Calculated properties

HSE06 run on Ca6Ag2S (P21/c) finished: calculated bandgap energy = 0.00 eV
HSE06 run on Ni8Pt (I4/mmm) finished: calculated bandgap energy = 0.00 eV
r2SCAN run on Zn₇Al₆ (R-3m) finished: calculated bandgap energy = 0.00 eV
r2SCAN+rVV10 run on Rb₃NpPu₃S₈ (R-3m) finished: calculated bandgap energy = 0.40 eV
HSE06 run on MnNbO₄ (I-4m2) finished: calculated bandgap energy = 1.40 eV
HSE06 run on PbTmInBr₆ (P-31c) (remark: 4f levels left out) finished: calculated bandgap energy = 3.78 eV
r2SCAN run on Hf2IrZn (P21/m) finished: calculated bandgap energy = 0.00 eV
r2SCAN run on PdPtCuAl (Pmmm) finished: calculated bandgap energy = 0.00 eV